tetragonal MoTa₇ in P4/mmm, #123, rhenium atom occupying a molybdenum lattice site (Re_Mo), 1 out of 4 by rev-vdW-DF2 -> density of electronic states g(E) within roughly 0.4 eV on either side of the Fermi level 1.174 states/eV per atom
monoclinic Pt₂Sb₃Sn in Pm, #6, neutral vacancy on the platinum sublattice (V_Pt) (next to 4 Sb and 2 Sn), 24-atom simulation cell by DFT (LDA) -> density of electronic states g(E) within roughly 0.4 eV on either side of the Fermi level 0.375 states/eV per atom
Y3NiIn3Si2 in P31m by DFT-HSE06 -> density of electronic states g(E) within roughly 0.4 eV on either side of the Fermi level 0.404 states/eV per atom
tetragonal CoRhSi₂Sr₂ in P-4m2, #115, neutral vacancy on the strontium sublattice (V_Sr), 24-atom simulation cell by DFT-r2SCAN -> density of electronic states g(E) within roughly 0.4 eV on either side of the Fermi level 0.530 states/eV per atom
hexagonal C₂GaInNb₄ in P-6m2, #187 by DFT-HSE06 -> density of electronic states g(E) within roughly 0.4 eV on either side of the Fermi level 0.335 states/eV per atom
tetragonal AlPt₂SrTi in I-4m2, #119 by OFR2 -> density of electronic states g(E) within roughly 0.4 eV on either side of the Fermi level 0.904 states/eV per atom
Ga5AlSn in P4/mmm by DFT-r2SCAN -> density of electronic states g(E) within roughly 0.4 eV on either side of the Fermi level 0.359 states/eV per atom
trigonal N₄Nb₂WZr in P3m1, #156, molybdenum atom occupying a niobium lattice site (Mo_Nb) (site 1 of 2), 1 out of 8 by r²SCAN+SOC -> density of electronic states g(E) within roughly 0.4 eV on either side of the Fermi level 0.295 states/eV per atom
monoclinic HfScTe₄ in P2/m, #10, titanium atom occupying a hafnium lattice site (Ti_Hf), 1 out of 4 by r²SCAN+SOC -> density of electronic states g(E) within roughly 0.4 eV on either side of the Fermi level 0.372 states/eV per atom
L12 NbRu₃ in Pm-3m, #221, germanium atom occupying a niobium lattice site (Ge_Nb), with 25% germanium by DFT-r2SCAN -> density of electronic states g(E) within roughly 0.4 eV on either side of the Fermi level 1.052 states/eV per atom
rhombohedral Al₃AuSc₂ in R-3m, #166, neutral carbon in an interstitial position (Cᵢ), 24-atom simulation cell by HSEsol -> density of electronic states g(E) within roughly 0.4 eV on either side of the Fermi level 0.442 states/eV per atom
orthorhombic CuLa₂Mg₄Pt in Amm2, #38, neutral lanthanum-on-magnesium antisite defect (La_Mg) (next to 2 Cu, 5 La, 4 Mg and 1 Pt), 32-atom simulation cell by AM05 -> density of electronic states g(E) within roughly 0.4 eV on either side of the Fermi level 0.683 states/eV per atom
tetragonal BCPdY in P4/nmm, #129, neutral palladium-on-yttrium antisite defect (Pd_Y), 32-atom simulation cell by r²SCAN+rVV10 -> density of electronic states g(E) within roughly 0.4 eV on either side of the Fermi level 0.218 states/eV per atom
orthorhombic Mn₂Ni₅Pt in Pbam, #55 by DFT-PBEsol -> density of electronic states g(E) within roughly 0.4 eV on either side of the Fermi level 1.091 states/eV per atom, spin polarization near the Fermi level 17.85 %, maximum spin magnetic moment on a single atom 3.146 Bohr magnetons
NbSn2S6, sheet by SOGGA -> density of electronic states g(E) within roughly 0.4 eV on either side of the Fermi level 0.239 states/eV per atom
V2MoFe in P4/mmm, Ni substituting for Fe, 1 in 8 by DFT-PBEsol -> density of electronic states g(E) within roughly 0.4 eV on either side of the Fermi level 0.896 states/eV per atom, spin polarization near the Fermi level 2.29 %, net μ_spin per cell 0.382 Bohr magnetons, maximum spin magnetic moment on a single atom 0.171 Bohr magnetons
tetragonal Ba₂Ge₃InZn₄ in P-4m2, #115, neutral nitrogen in an interstitial position (Nᵢ), 30-atom simulation cell by DFT-r2SCAN -> density of electronic states g(E) within roughly 0.4 eV on either side of the Fermi level 0.292 states/eV per atom
tetragonal Se₄Ti₅ in I4/m, #87, magnesium atom occupying a titanium lattice site (Mg_Ti) (12-fold site), 1 out of 15 by DFT-r2SCAN -> density of electronic states g(E) within roughly 0.4 eV on either side of the Fermi level 0.695 states/eV per atom
trigonal Ag₂AuIn in P-3m1, #164 by DFT-HSE06 (remark: doubtful) -> density of electronic states g(E) within roughly 0.4 eV on either side of the Fermi level 0.233 states/eV per atom
hexagonal Au₂Ga₂Zn in P6₃/mmc, #194 by rMS-RPBEl -> density of electronic states g(E) within roughly 0.4 eV on either side of the Fermi level 0.351 states/eV per atom
monoclinic AgCu₆Ni in Pm, #6, neutral vacancy on the copper sublattice (V_Cu) (next to 4 Ag, 6 Cu and 2 Ni), 32-atom simulation cell by DFT-r2SCAN -> density of electronic states g(E) within roughly 0.4 eV on either side of the Fermi level 0.445 states/eV per atom
tetragonal InMg₁₄Sn in P4/mmm, #123, neutral native magnesium interstitial (Mgᵢ), 32-atom simulation cell by DFT-r2SCAN -> density of electronic states g(E) within roughly 0.4 eV on either side of the Fermi level 0.377 states/eV per atom
tetragonal AlLa₂Mg in P4/mmm, #123, silicon atom occupying an aluminum lattice site (Si_Al), 1 out of 8 by DFT-r2SCAN -> density of electronic states g(E) within roughly 0.4 eV on either side of the Fermi level 0.767 states/eV per atom
orthorhombic AlHfRh in Pnma, #62 by DFT-r2SCAN -> density of electronic states g(E) within roughly 0.4 eV on either side of the Fermi level 0.464 states/eV per atom
trigonal CoO₆RaTe in P312, #149, neutral copper in an interstitial position (Cuᵢ), 27-atom simulation cell by rMGGAC -> density of electronic states g(E) within roughly 0.4 eV on either side of the Fermi level 0.311 states/eV per atom, spin polarization near the Fermi level -49.22 %, net μ_spin per cell 1.987 Bohr magnetons, maximum spin magnetic moment on a single atom 0.534 Bohr magnetons
hexagonal HfN₆Nb₃Ta₂ in P-6m2, #187, titanium atom occupying a tantalum lattice site (Ti_Ta), 1 out of 8 by r²SCAN+D3(BJ) -> density of electronic states g(E) within roughly 0.4 eV on either side of the Fermi level 0.223 states/eV per atom
monoclinic GeIn₈O₄Si₃ in C2, #5 by DFT-r2SCAN (remark: doubtful: the average over energy may be far from the value at the Fermi level itself, and can even change the other way) -> density of electronic states g(E) within roughly 0.4 eV on either side of the Fermi level 0.123 states/eV per atom
Y2PtN2 in I4/mmm, neutral Pt-on-Y antisite, 25-atom cell by DFT-r2SCAN -> density of electronic states g(E) within roughly 0.4 eV on either side of the Fermi level 0.330 states/eV per atom
monoclinic AgCu₂ in C2/m, #12, neutral vacancy on the copper sublattice (V_Cu) (site 3 of 3), 36-atom simulation cell by DFT-PBEsol (remark: doubtful: it relaxed to a cell whose proportions differ from the given one's by over 8%) -> density of electronic states g(E) within roughly 0.4 eV on either side of the Fermi level 0.306 states/eV per atom
rhombohedral PtTe in R-3m, #166, iridium atom occupying a platinum lattice site (Ir_Pt), 1 out of 14 by rVV10 -> density of electronic states g(E) within roughly 0.4 eV on either side of the Fermi level 0.520 states/eV per atom
trigonal NiPRh in P31m, #157, sulfur atom occupying a phosphorus lattice site (S_P) (3-fold site), 1 out of 9 by r²SCAN+SOC -> density of electronic states g(E) within roughly 0.4 eV on either side of the Fermi level 0.396 states/eV per atom
cubic Ba₂FeO₆Ru in Fm-3m, #225 by vdW-DF-C09 (remark: not the ground state) -> density of electronic states g(E) within roughly 0.4 eV on either side of the Fermi level 0.571 states/eV per atom, spin polarization near the Fermi level 40.94 %, maximum spin magnetic moment on a single atom 3.522 Bohr magnetons